Calculated properties

## MgSnO$_{2}$ (magnesium tin oxide) (space group P2$_{1}$/m), (010) face, t$_{film}$ = 5.3 Å
DFT (r2SCAN) results
ionization energy: 4.66 eV

## hexagonal La2O3 (space group P-3m1), (0001) surface, 18.5 Å film
PBE+D4 results
ionization energy: 5.54 eV

## Ga$_{2}$AlSb$_{3}$ (gallium aluminum antimonide) (space group P3m1), (11-20) face, t$_{film}$ = 8.8 Å
DFT (r2SCAN) results
ionization energy: 4.86 eV

## Ga2TeS, sheet
PW91 results
ionization energy: 5.65 eV

## Ga$_{2}$NAs(11-20) surface (space group R3m), t$_{film}$ = 3.6 Å
PBE+D3(BJ) results
ionization energy: 4.56 eV

## rock-salt LiCl(110) surface (space group Fm-3m), t$_{film}$ = 9.0 Å
hybrid DFT (HSE06) results
ionization energy: 7.50 eV

## vacancy-ordered double perovskite SnRb$_{2}$Br$_{6}$(111) surface, t$_{film}$ = 6.1 Å
DFT (PBEsol) results
ionization energy: 6.38 eV

## Sb4Se3Te3 (space group Pm), sheet, 2 layers
DFT (r2SCAN) results
remark: doubtful
ionization energy: 5.31 eV

## GaAl$_{2}$N$_{3}$ (gallium aluminum nitride) (space group P-3m1), (11-20) face, t$_{film}$ = 7.3 Å
PBEsol+D3 results
ionization energy: 4.60 eV

## MgTiO3, sheet
DFT (PBEsol) results
ionization energy: 5.19 eV

## GaAs (gallium arsenide), (110) face, t$_{film}$ = 4.0 Å
PBE+D3(BJ) results
ionization energy: 5.18 eV
expt.: ionisation energy = 5.4 eV (single crystal, (110) face, cleaved surface, photoelectric yield spectra)

## beta-SiC(110) surface, H-terminated 4.6 Å slab
DFT (LDA) results
ionization energy: 5.40 eV

## HfZrO4 (space group Pmmn), (100) surface, 3.6 Å film
HSE06@PBE results
ionization energy: 7.28 eV

## rock-salt CsCl (space group Fm-3m), (110) surface, 9.8 Å film
DFT (LDA) results
ionization energy: 5.76 eV
expt.: CsCl (Pm-3m): ionisation energy = 7.71 eV (photoelectric threshold)

## HfZrSnSe$_{6}$ (hafnium zirconium tin selenide) (space group P312), ultrathin sheet, layer count 2
DFT (PBE) results
ionization energy: 5.71 eV

## 4H-CdI$_{2}$, ultrathin sheet, 1L nanosheet
r²SCAN+D3(BJ) results
ionization energy: 6.65 eV

## KO$_{3}$Cl phase II(11-20) surface (space group R3m), t$_{film}$ = 17.1 Å
DFT (r2SCAN) results
ionization energy: 6.61 eV

## ordered Mg$_{0.5}$Zn$_{0.5}$O(11-20) surface (space group P3m1), t$_{film}$ = 9.9 Å
DFT (PBE) results
ionization energy: 5.77 eV

## ordered PbS$_{0.8}$Se$_{0.2}$(100) surface (space group I4/mmm), t$_{film}$ = 4.2 Å
DFT (LDA) results
ionization energy: 5.02 eV

## Al$_{2}$O$_{3}$ (aluminum oxide) (space group R-3), (11-20) face, t$_{film}$ = 4.8 Å
DFT (PBEsol) results
ionization energy: 7.03 eV

## tetragonal rutile SnO$_{2}$(100) surface, t$_{film}$ = 12.1 Å
DFT (PBE) results
ionization energy: 8.00 eV
expt.: SnO2 (P42/mnm): ionisation energy = 7.9 eV

## ordered Si$_{0.5}$Ge$_{0.5}$(11-20) surface (space group P3m1), H-terminated 7.8 Å slab
HSE06@PBE results
ionization energy: 4.96 eV

## BiSbSeTe$_{2}$ (space group R3m), ultrathin sheet, layer count 2
hybrid DFT (HSE06) results
remark: doubtful
ionization energy: 5.20 eV

## ordered Sc$_{0.5}$Al$_{0.5}$N(110) surface (space group P4/mmm), t$_{film}$ = 8.6 Å
hybrid DFT (HSE06) results
ionization energy: 4.25 eV